DFT results

SCAN predicts that a neutral Mg-on-Sn antisite defect in tetragonal Mg₂SnSiN₄ (space group I4̄) (32-atom cell, from the pure elements) (remark: doubtful: it includes the strain energy of another functional's geometry) has a defect formation energy of 1.79 eV.
PBEsol predicts that a neutral C interstitial in orthorhombic lutetium ruthenium carbide LuRu₃C (space group Cmmm) (under +2.4% of biaxial strain in the (110) plane (on the ordered crystal's own axes), 30-atom cell, from the pure elements) has a defect formation energy of 0.07 eV.
PBEsol+D3(BJ) gives a neutral vacancy on the Li sublattice (next to 8 Li) in cubic trilithium antimonide (32-atom cell, Sb-rich) (remark: doubtful: it includes the strain energy of another functional's geometry) a defect formation energy of 0.34 eV.
r²SCAN+D3(BJ) gives a neutral vacancy on the Se sublattice (site 5 of 6) in monoclinic HfTaSe₃Te (space group Pm) (24-atom cell, from the pure elements) a defect formation energy of 3.15 eV.
SevenNet-0 (machine-learned potential) gives a neutral Ge-on-Si antisite in Ge3Si3N8 (space group R3) (28-atom cell, from the pure elements) a defect formation energy of 2.23 eV.
PBE predicts that a neutral vacancy on the S sublattice (site 2 of 2) in orthorhombic BaPbS₂O₈ (space group Pmc2₁) (24-atom cell, from the pure elements) has a defect formation energy of 8.55 eV.
PBE predicts that a neutral Ge-on-C antisite (site 5 of 5) in GeSi4C5 (space group Cm) (30-atom cell, from the pure elements) has a defect formation energy of 4.05 eV.
PBEsol gives a neutral Se-on-Mg antisite in MgZn2S2Se (space group P3m1) (under +1.5% of biaxial strain in the (0001) plane (on the ordered crystal's own axes), 24-atom cell, from the pure elements) (remark: doubtful: it includes the strain energy of another functional's geometry) a defect formation energy of 4.34 eV.